LAK on r2SCAN geometries predicts that an O atom (of a hydroxyl; neighbours Zn at 1.96 Å (which has 5 O), Zn at 2.11 Å (5 O), In at 2.26 Å (5 O); H at 0.974 Å; 0.97 Å from the defect) at interstitial H (charge +1; as a hydroxyl; nearest metals Zn at 2.3 Å, Zn at 2.4 Å, In at 2.5 Å, Ga at 2.7 Å and Ga at 3.4 Å) in InGaZnO₄ in a low-density amorphous state at 5.53 g/cm³ (remark: such values missed their lab check; a learned potential made the glass) has a ¹⁷O quadrupole coupling constant (C_Q) of -5.36 MHz and an electric field gradient asymmetry parameter of 0.47.